DFT results

We ran MACE-MPA-0+D3(BJ) (machine-learned potential) on LiBa2Sr2Bi3O12 (Fmmm) and found that its Γ-point frequency of the computational cell's topmost phonon branch is 706.5 cm^-1.
When PtLaSiGe (Amm2) is calculated with r2SCAN, the mean bond length at the Ge site for 3-fold coordination is 2.495 Å.
We ran PBEsol on Mg8Hg4TeS7Se4 (P3m1) and found that its average electron effective mass is 0.10 m₀.
We ran r2SCAN+D3(BJ) on cadmium-site molybdenum (Mo(Cd)) in CdCN2 (R-3m) (1 in 8) and found that its substitution energy E_sub is 1.71 eV.
When the (11-20) face of Au2GeSb (R-3m) (5.9 Å film) is calculated with LDA, the D(E) averaged from about 0.2 eV below to about 0.2 eV above E_F is 0.573 states/eV per atom.
We ran r2SCAN on Nb8ReN9 (R3m) (far pair) and found that its D(E) averaged from about 0.4 eV below to about 0.4 eV above E_F is 0.287 states/eV per atom.
We ran r2SCAN on a sheet of NbW3Te8 and found that its D(E) averaged from about 0.4 eV below to about 0.4 eV above E_F is 0.323 states/eV per atom.
We ran HSE06 on SrY2S3 (strontium yttrium sulfide) (P-3m1) (remark: doubtful: it includes the strain energy of another functional's geometry) and found that its formation energy is -2.24 eV per atom.